DFT results

| crystal | symmetry | case | method | remark | result | experimental value |
|---|---|---|---|---|---|---|
| Ti6Co3Al7 | Pmm2 | at 15 GPa | WC | - | electronic DOS in a window of about ±0.4 eV centered on the Fermi energy 0.844 states/eV per atom; maximum site-projected spin moment 0.001 Bohr magnetons | - |
| Ge₂InTaTe₈ | Cm, No. 8 | uniaxial strain ε = +0.75% along [010] | optB88-vdW | - | electronic DOS in a window of about ±0.4 eV centered on the Fermi energy 0.332 states/eV per atom | - |
| cubic perovskite strontium cobaltate | Pm3̄m, No. 221 | magnetic ordering: ferromagnetic | AM05 | - | electronic DOS in a window of about ±0.4 eV centered on the Fermi energy 0.723 states/eV per atom; near-EF spin polarization -71.51 %; maximum site-projected spin moment 1.810 Bohr magnetons | SrCoO3 (cubic perovskite, Pm-3m): ordered moment = 2.1 μB (polycrystal, for Co, electrochemical synthesis) |
| Nb₂S₇Sr₃ | C2/m, No. 12 | - | GGA-PBEsol | - | electronic DOS in a window of about ±0.4 eV centered on the Fermi energy 0.262 states/eV per atom | - |
| Co3NiSi8 | C2/m | +3% biaxial strain in the (100) plane, other dimensions held | RPBE | - | electronic DOS in a window of about ±0.4 eV centered on the Fermi energy 0.297 states/eV per atom | - |
| ordered Ta₀.₅Nb₀.₅C | P6̄, No. 174 | (101̄0) biaxial strain, ε = -1% | GGA-PBE | - | electronic DOS in a window of about ±0.4 eV centered on the Fermi energy 0.531 states/eV per atom | - |
| Nb₂O₈TiV | Pmmm, No. 47 | - | AM05 | - | electronic DOS in a window of about ±0.4 eV centered on the Fermi energy 0.511 states/eV per atom; near-EF spin polarization 43.50 %; maximum site-projected spin moment 1.089 Bohr magnetons | - |
| Nb3MoS7Se | P3m1 | +1.5% biaxial strain in the (0001) plane, other dimensions held | GFN1-xTB (tight binding) | - | electronic DOS in a window of about ±0.4 eV centered on the Fermi energy 0.746 states/eV per atom; strain energy per atom 3.824 meV per atom; half-trace of the in-plane stress tensor (compression negative) 2.144 GPa | - |
| S₇SeTaW₃ | P3m1, No. 156 | (0001) biaxial strain, ε = -1.5% | GFN1-xTB (tight binding) | - | electronic DOS in a window of about ±0.4 eV centered on the Fermi energy 0.247 states/eV per atom; strain energy per atom 5.568 meV per atom; half-trace of the in-plane stress tensor (compression negative) -3.578 GPa | - |
| CaFe₂S₄ | I4₁/amd, No. 141 | external pressure of 3 GPa | revPBE | doubtful: the average over energy may be far from the value at the Fermi level itself, and can even change the other way | electronic DOS in a window of about ±0.4 eV centered on the Fermi energy 0.588 states/eV per atom | - |
| ordered W₀.₅Mo₀.₅N | Amm2, No. 38 | - | LAK | - | electronic DOS in a window of about ±0.4 eV centered on the Fermi energy 0.491 states/eV per atom | - |
| ordered Na₀.₅Li₀.₅Mn₂S₄ | F4̄3m, No. 216 | external pressure of 15 GPa | GGA-PBEsol | - | electronic DOS in a window of about ±0.4 eV centered on the Fermi energy 0.427 states/eV per atom; near-EF spin polarization -82.90 %; maximum site-projected spin moment 2.371 Bohr magnetons | - |
| Co₂Ge₂NiPtSi₂ | I4mm, No. 107 | - | GGA-PBE | doubtful | electronic DOS in a window of about ±0.4 eV centered on the Fermi energy 0.536 states/eV per atom | - |
| CoPtRu₂Si₈ | R3̄m, No. 166 | - | AM05 | - | electronic DOS in a window of about ±0.4 eV centered on the Fermi energy 0.414 states/eV per atom | - |
| Al₂N₇Y₅ | R3̄m, No. 166 | at the lattice parameters of Sc₅Al₂N₇ | GGA-PBE | - | electronic DOS in a window of about ±0.4 eV centered on the Fermi energy 0.061 states/eV per atom | - |
| NiPtSi₂ | Pm, No. 6 | +4.5% shear deformation between [100] and [010] | r²SCAN | - | electronic DOS in a window of about ±0.4 eV centered on the Fermi energy 0.280 states/eV per atom; strain energy per atom 7.970 meV per atom; tangential stress 4.113 GPa | - |
| Ge₆Si₅Ta | C2, No. 5 | - | GFN1-xTB (tight binding) | - | electronic DOS in a window of about ±0.4 eV centered on the Fermi energy 0.611 states/eV per atom; Hill-averaged shear modulus GH 23.36 GPa; VRH Young's modulus 63.63 GPa; ν_VRH 0.362; vL (polycrystal) 4.869 km/s; polycrystalline transverse sound velocity 2.264 km/s | - |
| MgCuZn4O6 | P3m1 | - | PBE+D3(BJ) | doubtful | electronic DOS in a window of about ±0.4 eV centered on the Fermi energy 0.244 states/eV per atom; near-EF spin polarization -33.43 % | - |
| CGeSi₈Sn₆ | Cm, No. 8 | - | GGA-PBEsol | - | electronic DOS in a window of about ±0.4 eV centered on the Fermi energy 0.224 states/eV per atom | - |
| LiAgC12 | P6/mmm | on the lattice of LiZnC12 | r²SCAN | doubtful: it relaxed to a cell whose proportions differ from the given one's by over 8% | electronic DOS in a window of about ±0.4 eV centered on the Fermi energy 0.173 states/eV per atom | - |
| NbS₅Ta | Imma, No. 74 | external pressure of 2 GPa | r²SCAN | doubtful: the average over energy may be far from the value at the Fermi level itself, and can even change the other way | electronic DOS in a window of about ±0.4 eV centered on the Fermi energy 0.377 states/eV per atom | - |
| NbSi₈Ti₃ | Amm2, No. 38 | - | LDA | - | electronic DOS in a window of about ±0.4 eV centered on the Fermi energy 0.327 states/eV per atom | - |
| MnFeSb | P4/nmm | - | GGA-PBE | - | electronic DOS in a window of about ±0.4 eV centered on the Fermi energy 0.823 states/eV per atom; maximum site-projected spin moment 3.079 Bohr magnetons | - |
| C₂GePb₃ | P3m1, No. 156 | external pressure of 6 GPa | GGA-PBEsol | - | electronic DOS in a window of about ±0.4 eV centered on the Fermi energy 0.229 states/eV per atom | - |
| Ru3AuAlB7 | Pm | -1% biaxial strain in the (001) plane | WC | - | electronic DOS in a window of about ±0.4 eV centered on the Fermi energy 0.262 states/eV per atom | - |
| ordered TiNb₀.₅Ta₀.₅Si₄ | Pmm2, No. 25 | - | revTPSS | - | electronic DOS in a window of about ±0.4 eV centered on the Fermi energy 0.375 states/eV per atom | - |
| RuCo2Ni2Si10 | I4mm | at 12 GPa | GGA-PBEsol | - | electronic DOS in a window of about ±0.4 eV centered on the Fermi energy 0.260 states/eV per atom | - |
| pyrite-type iridium disulphide | - | - | GGA-PBEsol | - | electronic DOS in a window of about ±0.4 eV centered on the Fermi energy 0.662 states/eV per atom | - |
| Fe₃GeNi₆Si₂ | P3̄m1, No. 164 | - | GGA-PBE | - | electronic DOS in a window of about ±0.4 eV centered on the Fermi energy 0.827 states/eV per atom; near-EF spin polarization -44.97 %; maximum site-projected spin moment 2.869 Bohr magnetons | - |
| Ta2WCo9 | R3m | - | GGA-PBE | - | electronic DOS in a window of about ±0.4 eV centered on the Fermi energy 0.963 states/eV per atom | - |
| Ta2Si2CGe3 | Cmm2 | at 8 GPa | GGA-PBE | - | electronic DOS in a window of about ±0.4 eV centered on the Fermi energy 0.398 states/eV per atom | - |
| NbO₈Ti₃ | P2/m, No. 10 | (100) biaxial strain, ε∥ = +3%, ε⊥ = 0 | r2SCAN+SOC | doubtful | electronic DOS in a window of about ±0.4 eV centered on the Fermi energy 0.393 states/eV per atom | - |